First-principles data

compound; symmetry; case; functional; remark; result
BaAlSb2O8; P-3m1; -; HSE06 hybrid DFT; -; wavenumber of the lowest-lying optical phonon at the Brillouin zone centre (negative if imaginary) -234.8 cm^-1
Pb6CdSe7; I4/mmm; -0.5% biaxial strain in the (110) plane; GFN1-xTB (tight binding); -; volume 25.8 A^3/atom
RbSrCaO6I; R3; -; PET-OMat-S (machine-learned potential); -; volume 16.8 A^3/atom
Ba; Cmcm; -; r2SCAN meta-GGA; without LO-TO splitting; top zone-centre optical mode 76 cm^-1
SrCaPd2Ga2; P-3m1; -; HSE06 hybrid DFT; -; volume 22.9 A^3/atom
LiBa2AgSb2; P-6m2; -; vdW-DF-cx; -; theoretical electronic band gap 0.43 eV
TlIn2H3F6; C2/m; -; DFT-LDA; doubtful; harmonic mean of the directional hole effective masses 2.057 m_0
SrHfCuAs2; I-4m2; -; r2SCAN+rVV10; -; ΔH_f -0.87 eV/atom
NaAg2PoF; P4/mmm; -; PBEsol+SOC; -; theoretical electronic band gap 0.00 eV
CrFeCoSn; F-43m; -; HSE06 hybrid DFT; -; theoretical electronic band gap 0.00 eV
YCrF6; R-3; -4.5% biaxial strain in the (0001) plane; PET-OMat-S (machine-learned potential); -; "energy difference ΔE with respect to the unstrained lattice 3.457 meV/atom; ⟨σ_∥⟩ (tension positive) -0.617 GPa"
CuAl2-type Ta2Ni; I4/mcm; -2% biaxial strain in the (100) plane; r2SCAN meta-GGA; without LO-TO splitting; top zone-centre optical mode 372 cm^-1
SnPbGe3Si3; Pm; -1% biaxial strain in the (001) plane; OFR2; -; electronic density of states near the Fermi level (within about 0.2 eV) 0.052 states/eV per atom
TiNbCoSi2; I-4m2; at 2.5 GPa; GGA-PBEsol; -; total magnetic moment per atom 0.34 μB/atom
AlGa3Si2O10; Pnn2; -; HISS; -; theoretical electronic band gap 6.78 eV
Ta2WMoC2; Pm; -; PET-OMat-S (machine-learned potential); -; ΔH_f -0.38 eV/atom